Sc8Ru6CoRh in Cmmm by WC → electronic density of states near the Fermi level (within about 0.4 eV) 0.830 states/eV per atom